Computed values

| formula | theory | threshold energy for interband transitions to give ε″ = 1 (most conductive or averaged polarisation) [eV] |
|---|---|---|
| 1T-TaS2 | r²SCAN, for the best-conducting or the mean polarisation | 0.58 |